N on O's site in amorphous InGaZnO4 of low density (5.24 g/cm³), at an O site originally bonded to Ga at 1.84 Å, Ga at 1.84 Å, Zn at 2.04 Å, Fermi level at the conduction band minimum, against ½N2 and ½O2
functional: HISS
remark: a learned potential made the glass; not checked against measurements, and a related check on crystals missed; a single hole may be bound too weakly; one site in one model
ΔE$_f$ (charge 0): 4.49 eV

CH$_3$CHCHCH$_2$* on Ru(10$\bar{1}$5)
functional: r2SCAN+rVV10//rev-vdW-DF2
remark: the same calculation in rev-vdW-DF2 missed its lab check
formation energy ΔE$_f$ with respect to gaseous CH$_4$ and H$_2$: 1.70 eV

Mo((CH3)3CN)(N(CH3)2) adsorbed on Mo(110)
functional: rev-vdW-DF2
remark: this method missed its lab check
E$_f$ (vs. Mo(s), CH$_4$(g), NH$_3$(g), H$_2$(g)): 2.55 eV

CH$_2$CHCH* on Rh(111)
functional: optB88-vdW//rev-vdW-DF2
remark: the same calculation in rev-vdW-DF2 missed its lab check
formation energy ΔE$_f$ with respect to gaseous CH$_4$ and H$_2$: 2.33 eV